Computed values

hybrid DFT (HSE06) run on Mn₂NiPt₉ (space group P3̄m1, No. 164) (remark: doubtful) finished: energy of mixing from MnPt3 and NiPt3 in the Pm-3m structure = 26.45 meV/atom